With PBE, we obtain for a neutral O interstitial in Ba2BiTaO6 [Pm] (30-atom cell) a maximum host-atom displacement of 0.814 Å.